HgMg3S2Te2 (space group R3m, No. 160) by r2SCAN+rVV10 -> formation energy -1.1 eV/atom
Mg2InRu3Ir3Sn3 (space group Imm2, No. 44) by rMS-RPBEl (remark: doubtful: it includes the strain energy of another functional's geometry) -> formation energy -0.2 eV/atom
Sr3Ag2Sn2P4 (space group P-3m1, No. 164) by AM05 -> formation energy -0.5 eV/atom
Cs3KAu2As2 (space group Pm, No. 6) by optB88-vdW -> formation energy -0.6 eV/atom
ZrVW2N2 (space group Amm2, No. 38) by HSE06 -> formation energy -0.5 eV/atom
Cd2OS (space group Pnma, No. 62) by SevenNet-l3i5 (machine-learned potential) -> formation energy -0.7 eV/atom
ZnSiO3 (space group R3c) by r2SCAN -> formation energy -2.3 eV/atom [lab value: ZnSiO3 (phase not stated): formation enthalpy = -1260 kJ/mol (298 K)]
Fe5Ga (space group Cmmm, No. 65) by LDA (remark: doubtful: it includes the strain energy of another functional's geometry) -> formation energy 0.0 eV/atom
InCdBiBr6 (space group P312, No. 149) by HSE06 -> formation energy -0.9 eV/atom
BaIr2Sn2 (space group I4/mmm, No. 139) by RPA@r2SCAN -> formation energy -0.5 eV/atom
YAu3B2 (space group P6/mmm, No. 191) by r2SCAN-L -> formation energy 0.2 eV/atom
Y4Sb3As (space group Pm-3m, No. 221) by HSE06 (remark: doubtful: it includes the strain energy of another functional's geometry) -> formation energy -1.5 eV/atom
MgLaZn (space group P-62m, No. 189) by HSE06 -> formation energy -0.3 eV/atom
Cu3PtNi2 (space group P3m1) by PBEsol -> formation energy 0.0 eV/atom
Zr2HfC3 (space group Immm) by MS-B86bl -> formation energy -1.0 eV/atom
Ta2CrCo3 (space group R-3m) by RPA@PBEsol (remark: doubtful: it includes the strain energy of another functional's geometry) -> formation energy -0.2 eV/atom
PbGe4SSe4 (space group R3m, No. 160) by PET-OMat-S (machine-learned potential) -> formation energy -0.3 eV/atom
In2SSe2 (space group R-3m) by r2SCAN (remark: doubtful: it includes the strain energy of another functional's geometry) -> formation energy -0.7 eV/atom
CaLaIr (space group I4mm, No. 107) by BLYP -> formation energy -0.6 eV/atom
MgAs2O6 (space group P-31m) by r2SCAN -> formation energy -1.8 eV/atom
TiNiSn (space group P63/mmc, No. 194) by r2SCAN-L (remark: doubtful: it includes the strain energy of another functional's geometry) -> formation energy -0.4 eV/atom
YSc2Ga3N6 (space group P-3m1, No. 164) by WC (remark: doubtful: it includes the strain energy of another functional's geometry) -> formation energy -1.3 eV/atom
Ni9CuAg2 (space group C2/m) by MACE-MPA-0 (machine-learned potential) -> formation energy 0.1 eV/atom
Ba2AlNbO6 (space group Fm-3m, No. 225) by HSE06 -> formation energy -3.0 eV/atom